formula & symmetry & case & theory & result \\
\hline
CN & Pnnm & Ga substituting for N, 1 in 24 & DFT-r2SCAN & substitution energy 5.94 eV \\
intermetallic Ca2Au4Zn3Sn & P-4m2, No. 115 & neutral Ca-on-Zn antisite (Ca_Zn) (5-fold site), 30-atom cell & DFT-r2SCAN & mean outward shift of the defect site's first shell of neighbours 0.309 Å; largest shift of a host atom 0.432 Å \\
strontium niobium oxide (Sr3Nb2O7) & I4/mmm, No. 139 & substitutional vanadium on the Nb site, 1 in 4 & r2SCAN+D3(BJ)-ATM & substitution energy -0.88 eV \\
potassium vanadium bromide (K2VBr6) & C2/m, No. 12 & (001)-oriented surface, 11.8 Å film & DFT-r2SCAN & largest spin moment on one atom 1.082 μB \\